According to r2SCAN+rVV10 and r2SCAN, γ-AgI (remark: signs depend on the cell's orientation) has a piezoelectric charge coefficient d14 of 35.7 pC/N.
According to r2SCAN, Ag5ScF8 (C2) has a volume per atom of 15 Å3/atom.